Computed values

Within r2SCAN, of the electrons alone, at long wavelengths, AlNdO₃ [No. 167] is found to have a real part of the refractive index of 2.060 and a double refraction of 0.028.